crystal & space group & case & functional & remark & result \\
\hline
KSr2InBr6 & R3 & neutral Sr vacancy (site 1 of 2), 30-atom cell & vdW-DF-cx & doubtful & computed width of the largest electronic gap close to E$_{F}$ 1.929 eV \\
tetragonal intermetallic Mo$_{5}$Cr$_{4}$ & I4/mmm & neutral Cr vacancy (VCr), cell size N$_{atoms}$ = 27 & HSE06 & doubtful & density of states within about 0.4 eV of the Fermi energy 0.537 states/eV per atom \\
cubic magnesium bismuth nitride (Mg$_{6}$Bi$_{2}$N) & Fm-3m & - & PBEsol & - & formation energy per atom -0.36 eV atom⁻¹ \\
PdAu6Sn & P-6m2 & neutral Pd-on-Au antisite (site 2 of 2), 24-atom cell, from the pure elements & MACE-MPA-0 (machine-learned potential) & - & defect formation enthalpy ΔH$_{f}$ -0.40 eV \\
AuIn2Sn2Sb & R-3m & (11-20) surface, 10.7 Å film & HSE06 & - & work function 4.19 eV \\
tetragonal intermetallic CoNi$_{3}$Cu$_{2}$ & P4mm & - & PBEsol & - & cell volume per atom 10.7 A^3/atom \\
orthorhombic intermetallic MnFe$_{4}$Ni(010) surface & Amm2 & 5.7 Å thin film & PBEsol & - & net magnetic moment μ 2.16 μB/atom \\
orthorhombic C$_{3}$GeSi$_{4}$(110) surface & Pmc2$_{1}$ & 8.6 Å thin film & EV93 & - & electron affinity (EA) 3.74 eV \\
trigonal lanthanum bismuth telluride (La$_{3}$Bi$_{2}$Te) & P-3m1 & (11-20) facet, 4.6 Å thin film & LDA & - & density of states within about 0.2 eV of the Fermi energy 0.524 states/eV per atom \\
monoclinic Cu$_{4}$MnSeTe$_{3}$ & Cm & - & r²SCAN & - & formation energy per atom -0.23 eV atom⁻¹ \\
tetragonal lead(II) oxide & I4/m & Cu-for-Pb substitution (CuPb), 1 of 12 replaced & HSE06 & doubtful: it includes the strain energy of another functional's geometry & ΔE$_{sub}$ 1.12 eV \\
triclinic intermetallic Ni$_{3}$Fe$_{2}$Co & P1 & - & BEEF-vdW & - & density of states within about 0.4 eV of the Fermi energy 0.981 states/eV per atom; spin polarization ratio near the Fermi energy -63.45 %; maximum spin magnetic moment on a single atom 2.698 μ_B \\